Crystal; Space group; Functional; Reflectance (λ = 450 nm) [%]; Reflectance (λ = 550 nm) [%]; Reflectance (λ = 633 nm) [%]; Reflectance (λ = 650 nm) [%]
cubic Ga4ScY; F-43m, #216; r²SCAN; 61; 59; 57; 58
hexagonal Ga2VZr6; P-62m, #189; r²SCAN; 48; 54; 57; 57
hexagonal Al2Fe3Ge; P6_3/mmc, #194; r²SCAN; 53; 52; 49; 49
cubic GaIrRhTi; F-43m, #216; r²SCAN; 43; 49; 50; 50
CaNiO3; I4/mcm; r²SCAN+U; 30; 31; 35; 34
tetragonal CdGeBi2; I-42d, #122; r²SCAN+rVV10; 41; 45; 40; 40
SmAu3Al7; R-3c; r²SCAN; 57; 58; 59; 59
Cu2IrO6; Pnnm; r²SCAN; 56; 56; 58; 57
orthorhombic PtNiW; Imm2, #44; r²SCAN; 58; 58; 59; 59
AgInGaSn; Pmm2; r²SCAN; 83; 82; 84; 84
tetragonal RhCr5; P4/mmm, #123; r²SCAN; 53; 55; 55; 56
tetragonal ordered LiMgRhIn0.5Ga0.5; P-4m2, #115; r²SCAN; 52; 60; 62; 63
orthorhombic SnAu5Y6; Cmmm, #65; r²SCAN; 41; 45; 47; 47
orthorhombic Ir3Mo2B5; Imm2, #44; r²SCAN; 53; 53; 54; 55
Sr2RhN2; I4/mmm; r²SCAN; 47; 34; 31; 30
CuHg2GaSe4; I-42m; r²SCAN+rVV10; 27; 32; 36; 36
MgSi; P21/m; r²SCAN; 58; 52; 50; 50
tetragonal Ag3MgCa4; P4/mmm, #123; r²SCAN; 47; 60; 63; 64
Y3Ir3Al; Cmcm; r²SCAN; 44; 48; 56; 58
orthorhombic AlZn2PdLa; Imm2, #44; r²SCAN; 58; 58; 60; 61
Zr2Sb; I4/mmm; r²SCAN; 40; 47; 54; 55
CaMg3In2; C2/m; r²SCAN; 71; 70; 70; 69
ScMgPdSn; F-43m; r²SCAN; 42; 34; 48; 51
cubic IrFe4Cr; F-43m, #216; r²SCAN; 59; 53; 58; 60